Calculated properties

Task: estimate the r²SCAN result for Sn substituting for Ga in GaAl3As2Sb2 [P-4m2] (1 in 4).
Answer: lattice constant a 4.218 Å, lattice constant c 11.85 Å, mean distance from the doped site to its 4 nearest neighbours 2.820 Å and change in volume per atom 1.824 %

Q: What does PET-OMat-S (machine-learned potential) give for a neutral Li interstitial in In6As5Sb [P-1] (24-atom cell, from the pure elements)?
A: The formation energy is -0.66 eV.

Task: estimate the HSE06 result for In at the Pb position (In(Pb)) in zero-dimensional perovskite tetracesium lead hexabromide [R-3c] (1 in 4).
Answer: substitution energy 0.97 eV

Task: estimate the PBEsol result for HfWRuC [P-6m2].
Answer: density of states within about 0.4 eV of the Fermi level 0.530 states/eV per atom